Calculated properties

With r2SCAN, we obtain for V2RhPtH in P4/mmm, tetragonal a Re(ε) at 633 nm of 1.1 and an imaginary part of the dielectric constant at a wavelength of 633 nm of 42.